WC predicts that HfTiNi₂W₂ (space group Imm2) has a density of states within about 0.4 eV of the Fermi level of 1.199 states/eV per atom.

r2SCAN predicts that PbWO₃ (space group Pm-3m) has a density of states within about 0.4 eV of the Fermi level of 0.408 states/eV per atom and a highest zone-centre vibration of the computed cell of 680.6 cm⁻¹.